Simulation summary

crystal  symmetry  theory  remark  result
tetragonal BaPr2MnS5  I4/mcm, No. 140  r2SCAN and PBEsol+U  -  frequency of the strongest IR mode 129 1/cm; integrated molar absorption coefficient of the strongest IR band 964 km/mol; summed IR intensity ΣI_IR 4336 km/mol; highest polar longitudinal optical phonon frequency 403 1/cm
orthorhombic Ba2ZnBi2  Ibam, No. 72  r2SCAN + SOC  The undoped crystal's own electrons and holes change the coefficient by 10 μV/K or more up to 10²⁰ per cm³ at 300 K, up to 10²⁰ at 600 K and up to 10²⁰ at 900 K, and the second set's often at heavier doping and lower temperature too. Those values hang on the overlap, and on giving electrons and holes the same relaxation time. r2SCAN can close a real gap. HSE06 gives these bands no gap  intrinsic carrier conc. (T = 300 K) 5.9e+19 cm^-3; intrinsic carrier conc. (T = 600 K) 9e+19 cm^-3; intrinsic carrier conc. (T = 900 K) 1.4e+20 cm^-3